{"formula": "CH3OH* → CH3O* + H* on Ru(0001) precovered with 2.9 CH2CHCH2/nm²", "case": "1.02 nm² cell", "xc": "harmonic transition-state theory on RPBE//rev-vdW-DF2", "remark": "any barrier to entering the layer is left out", "base-10 logarithm of the reaction probability per incident gas molecule at 300 °C, if not blocked by the layer": -11.0}